CaBi$_{6}$S$_{4}$ (#164) | r2SCAN, with independent particles | Im(ñ) of the film at 365 nm 2.41 | Re(ñ) of the film at 365 nm 3.79
ScZr$_{6}$N$_{8}$ (#225) | r2SCAN, with independent particles | Im(ñ) of the film at 365 nm 1.07 | Re(ñ) of the film at 365 nm 2.57
BiNbO4 (C2/c) | r2SCAN with the gap of HSE06, with independent particles | Im(ñ) of the film at 365 nm 0.00 | Re(ñ) of the film at 365 nm 2.75
W4NiOs5 (Amm2) | r2SCAN, with independent particles | Im(ñ) of the film at 365 nm 3.34 | Re(ñ) of the film at 365 nm 3.54
Sb$_{4}$TeSe$_{5}$ (#11) | r2SCAN+rVV10 with the gap of HSE06, with independent particles | Im(ñ) of the film at 365 nm 3.41 | Re(ñ) of the film at 365 nm 3.31
Co$_{2}$Be$_{9}$Si (#115) | r2SCAN with the gap of HSE06, with independent particles | Im(ñ) of the film at 365 nm 2.91 | Re(ñ) of the film at 365 nm 3.98
Mg$_{2}$B (#164) | r2SCAN, with independent particles | Im(ñ) of the film at 365 nm 2.74 | Re(ñ) of the film at 365 nm 0.49
CaBeAlSiSb (#156) | r2SCAN, with independent particles | Im(ñ) of the film at 365 nm 2.91 | Re(ñ) of the film at 365 nm 3.95
CaAg$_{2}$O$_{4}$ (#88) | r2SCAN with the gap of HSE06, with independent particles | Im(ñ) of the film at 365 nm 0.62 | Re(ñ) of the film at 365 nm 3.77
ErScNb$_{2}$Ru$_{4}$ (#123) | r2SCAN, with independent particles | Im(ñ) of the film at 365 nm 3.39 | Re(ñ) of the film at 365 nm 3.76
Sc3ZrCoRh3SbTe3 (Cm) | r2SCAN with the gap of HSE06, with independent particles | Im(ñ) of the film at 365 nm 2.15 | Re(ñ) of the film at 365 nm 3.54
SrCaMg$_{4}$BiSb$_{3}$ (#11) | r2SCAN with the gap of HSE06, with independent particles | Im(ñ) of the film at 365 nm 2.39 | Re(ñ) of the film at 365 nm 3.80